DFT results

tetragonal Zr-Ni-Cu compound ZrNi2Cu in #139 / HSE / calculated band gap 0.00 eV
orthorhombic barium silver silicide BaAgSi in #71 / HSE / density of states within about 0.2 eV of the Fermi level 0.478 states/eV per atom
cubic MnSb2 (manganese diantimonide) in #205, (001) surface plane, film thickness 6.5 Å / HSE / calculated band gap 0.00 eV
cubic Mg-La-Cu-Zn compound MgLaCuZn in #216, neutral Cu antisite on the Mg site (Cu_Mg), pure-element reservoirs, 32-atom supercell / PET-MAD-S 1.6 (machine-learned potential) / defect formation energy 1.00 eV
tetragonal Cr-Ni-Sn compound Cr2Ni9Sn in #123, neutral Ni vacancy (V_Ni) (site 4 of 4), pure-element reservoirs, 48-atom supercell / r²SCAN / defect formation energy 1.31 eV
orthorhombic barium tantalum niobium oxide Ba2Ta5Nb3O12 in #69 / optB86b-vdW (remark: doubtful: it includes the strain energy of another functional's geometry) / energy of mixing from BaNb4O6 and BaTa4O6 in the P4/mmm structure -5.895 meV/atom
trigonal Mg-Ru-Zn compound Mg3RuZn8 in #156, substitutional Sn on the Mg site (Sn_Mg) (next to 1 Mg, 3 Ru and 12 Zn), 1 in every 9 substituted / r2SCAN+SOC / substitution energy 1.25 eV
monoclinic Hf3Rh2NiInAl2 in #8, neutral Al vacancy (V_Al), supercell of 27 atoms / r²SCAN / largest shift of a host atom 0.213 Å
tetragonal Sc-Ti-In compound Sc12TiIn3 in #123, neutral Ti antisite on the Sc site (Ti_Sc) (site 3 of 5), pure-element reservoirs, 32-atom supercell / r2SCAN+rVV10 / defect formation energy 0.61 eV
tetragonal Ca-Nb-Ir-Al compound CaNbIr2Al in #119 / LDA / density of states within about 0.2 eV of the Fermi level 0.831 states/eV per atom
tetragonal Mo-Fe-Ir compound MoFeIr6 in #123, substitutional Nb on the Mo site (Nb_Mo), 1 in every 4 substituted / LDA (remark: not the ground state; doubtful: it includes the strain energy of another functional's geometry) / substitution energy -0.92 eV
monoclinic BaMoO4 (barium molybdate) in #15 / r²SCAN / lattice constant a 7.946 Å / lattice constant b 12.73 Å / lattice constant c 5.619 Å
trigonal SnP2O6F2 in #147, atomically thin sheet, N = 2 layers / HSEsol / calculated smallest direct gap 6.935 eV
Ti3Al7 in C2/m, (110) surface, 11.2 Å film / LDA / density of states within about 0.2 eV of the Fermi level 0.524 states/eV per atom
NaGdSe2 in R-3m, S substituting for Se, 7.14% S / r²SCAN / net spin moment of the cell 49 μB / largest spin moment on one atom 7.019 μB
hexagonal Ti4C2PSe in #187, neutral Ti vacancy (V_Ti) (site 1 of 2), pure-element reservoirs, 32-atom supercell / PET-MAD-S 1.6 (machine-learned potential) / defect formation energy 3.84 eV
cubic calcium silver antimonide CaAg4Sb in #216 / r²SCAN / density of states within about 0.4 eV of the Fermi level 0.361 states/eV per atom
γ-Si3N4 in Fd-3m, Mg substituting for Si (6-fold site), 16.7% Mg / GGA-PBEsol (remark: doubtful: the moment doesn't fit the electron count, so bands are partly filled on this k-mesh) / net spin moment of the cell 1.547 μB / largest spin moment on one atom 0.200 μB
Al2BiSbO8 in Cmmm / TASK / hole mass (harmonic mean over directions) 1.376 m_e
CuSeO4 in P-1, F substituting for O (site 2 of 4), 1 in 24 / HSE (remark: doubtful) / calculated widest gap near the Fermi level 2.110 eV
tetragonal Sc-Ru-Pd compound Sc5RuPd4 in #123, neutral Pd vacancy (V_Pd) (site 2 of 2), pure-element reservoirs, 40-atom supercell / r²SCAN / defect formation energy 2.37 eV
tetragonal Pt-Al-Sn compound Pt9AlSn2 in #123, substitutional Co on the Pt site (Co_Pt) (site 3 of 4), 1 in every 36 substituted / GGA-PBEsol / substitution energy 0.70 eV
CaMo6S8 in R-3, B substituting for S (next to 1 Ca and 3 Mo), 1 in 16 / HSE / density of states within about 0.4 eV of the Fermi level 0.264 states/eV per atom
Nb4CrN5 in I4/m, (100) surface, 6.9 Å film / MACE-MPA-0 (machine-learned potential) / surface energy 1.14 J/m2
hexagonal MgS (magnesium sulfide) in #186, (10-10) surface plane, film thickness 10.4 Å / PET-OMat-S (machine-learned potential) / surface energy 0.84 J/m2
Zr-Nb-Ag compound Zr2NbAg, (110)-oriented slab, ≈7 Å thick, Ag → Li substitution at the outermost Ag sites / LDA / work function 3.74 eV
tetragonal Sc-Zr-Rh compound Sc5ZrRh4 in #123, (110) surface plane, film thickness 6.8 Å / HSE (remark: doubtful: it includes the strain energy of another functional's geometry) / surface energy 1.66 J/m2
SrEuAu2Zn4Ge2 in Amm2 / PBEsol+SOC / net moment 0.68 μB/atom
tetragonal yttrium bismuth selenide Y5Bi4Se in #87, neutral Y vacancy (V_Y) (next to 4 Bi and 2 Se), pure-element reservoirs, 30-atom supercell / WC (remark: doubtful: it includes the strain energy of another functional's geometry) / defect formation energy 2.71 eV
rhombohedral Ga4AlN2As3 in #160, (11-20) surface plane, film thickness 3.7 Å / HSE / electron affinity 3.22 eV
orthorhombic lead tin selenide PbSn3Se4 in #65, substitutional P on the Se site (P_Se) (next to 1 Pb and 5 Sn), 1 in every 16 substituted / r²SCAN / lattice constant a 8.469 Å / lattice constant b 12.08 Å / lattice constant c 4.287 Å / mean distance from the doped site to its 6 nearest neighbours 2.864 Å / change in volume per atom -1.523 %
tetragonal calcium iridium cobalt silicide CaIrCoSi2 in #119, (100) surface plane, film thickness 4.0 Å / HSEsol / calculated band gap 0.00 eV